Simulation summary

## V4RuIr3 in Pmc21
r²SCAN results
largest spin magnetic moment in an atom-centered sphere: 0.75 μB
energy change from the most favourable altermagnetic order to the most favourable competing order: -3.4 meV per magnetic atom

## Ru2InSn in P4/mmm
r²SCAN results
C_abs/V of a small sphere in water (400–700 nm): 15 μm²/μm³
C_abs/V of a small sphere in water (700–1350 nm): 9.8 μm²/μm³

## C15H15FN2O3 in P-1
r2SCAN+rVV10 results
electron occupation of the 2p subshell per carbon atom: 2.7
band center ε_2p − E_VBM of occupied C states: -4.42 eV
electron occupation of the 1s subshell per hydrogen atom: 0.7
band center ε_1s − E_VBM of occupied H states: -4.61 eV
electron occupation of the 2p subshell per oxygen atom: 4.6
band center ε_2p − E_VBM of occupied O states: -3.00 eV

## K3ErSc2S6 in C2/m
r²SCAN results
average Bader volume per K atom: 20.5 Å³
average Bader volume per Er atom: 14.8 Å³
average Bader volume per Sc atom: 10.4 Å³
average Bader volume per S atom: 31.4 Å³

## ScMgFe4 in F-43m
r²SCAN results
ε1 at 633 nm: -5.1
Im(ε) at 633 nm: 14

## Cs2UI5Br in Cm
r2SCAN+U results
formation energy: -1.55 eV atom⁻¹

## ZnAlF5·2H2O in Imma
r2SCAN shifted to the HSE06 gap results
static refractive index n(0): 1.43
high-frequency relative permittivity: 2.03
real refractive index (589 nm): 1.43
birefringence Δn at long wavelengths: 0.038
birefringence at a wavelength of 589 nm: 0.039
Abbe value: 110

## C14H12Cl2N2O2Os in C2/c
r2SCAN+rVV10 shifted to the HSE06 gap results
static refractive index n(0): 1.88
high-frequency relative permittivity: 3.53
real refractive index (589 nm): 1.95
birefringence Δn at long wavelengths: 0.358
birefringence at a wavelength of 589 nm: 0.426
Abbe value: 16

## Rb3TlW2S8 in P-3m1
r2SCAN+rVV10 results
formation energy: -0.95 eV atom⁻¹

## LaPd8Bi2 in Immm
r²SCAN results
reflectance at 450 nm: 49 %
reflectance at 550 nm: 54 %
reflectance at 633 nm: 62 %
reflectance at 650 nm: 63 %

## Mg30CoSnO32 in P4/mmm
r2SCAN+U shifted to the HSE06 gap results
static refractive index n(0): 1.78
high-frequency relative permittivity: 3.18
real refractive index (589 nm): 1.83
birefringence Δn at long wavelengths: 0.050
birefringence at a wavelength of 589 nm: 0.082
direct absorption edge (α = 1 μm⁻¹): 3.17 eV

## Ba2NbO(PO4)2F in P21
r²SCAN results
hole eff. mass (7° from [101]): 5.4 mₑ
hole effective mass along b: 8.5 mₑ
hole eff. mass (6° from [10−1]): 16 mₑ